Simulation summary

crystal  space group  method  result
LiSr2AuO4  P4/mmm  optB86b-vdW  harmonic average of the effective mass of holes over crystal directions 1.321 m0
MgGa2HfO6  R3  AM05  m_e* 0.37 m0